Simulation summary

SrYAuSe3 (P21/m); HSE06 hybrid DFT; minimum nearest-neighbour distance 2.628 angstrom
CaYSeS (R3m); r2SCAN meta-GGA; ΔEf -2.26 eV atom⁻¹